| Formula | Space group | Case | Method | Remark | Result |
|---|---|---|---|---|---|
| HfCa₄As₄ | C2/m, No. 12 | - | DFT (r2SCAN) | - | E_form -1.30 eV atom⁻¹ |
| FeRhO₆S | Pm, No. 6 | - | r2SCAN+U+rVV10 | - | average volume per atom 10.7 A^3/atom |
| WInBiSe₅ | P-1, No. 2 | - | r2SCAN+rVV10 | - | average volume per atom 25.2 A^3/atom |
| CaNaAs | P-62m, No. 189 | - | DFT (r2SCAN) | - | B0 42 GPa |
| Ru4C | P63/mmc | - | DFT (r2SCAN) | - | average volume per atom 12.0 A^3/atom |
| SnY₂BaSe₆ | C2/m, No. 12 | - | PET-MAD, harmonic, on a structure that the potential relaxed and DFT didn't | - | wavenumber of the lowest-lying q = 0 optical phonon computed with an ML potential (negative for an unstable mode) 37 cm-1; MLIP highest zone-center phonon frequency without the non-analytical correction 248 cm-1; MLIP-predicted frequency of the softest cell-doubling mode (negative for an unstable mode) 23 cm-1; most negative phonon frequency (MLIP, 0 if no imaginary modes) 0 cm-1; highest phonon wavenumber calculated with a machine-learning force field 250 cm-1; mean phonon frequency ⟨ω⟩ (MLIP) 127 cm-1 |
| calcium carbide (CaC₂) | P2/m, No. 10 | - | DD-r2SCANH | - | computed VBM–CBM gap 1.93 eV |
| LaSc2NbS6 | P21/c | - | r2SCAN+rVV10 | - | computed VBM–CBM gap 0.73 eV |
| palladium(II) disulfate (PdS₂O₇) | P6₃/m, No. 176 | - | vdW-DF-cx | - | magnetic moment per atom 0.00 μB per atom |
| Ti₂Cr₂La₃Sr₂N₁₀ | I4/mmm, No. 139 | (001) face | DFT (r2SCAN) | - | surface energy 0.74 J m⁻² |
| Pd₉Te | P4/nmm, No. 129 | - | DFT (r2SCAN) | the magnetic order is undecided | magnetic moment per atom 0.00 μB per atom |
| AlMnLaO₄ | P3, No. 143 | - | r2SCAN+U | the magnetic order is undecided | magnetic moment per atom 0.08 μB per atom |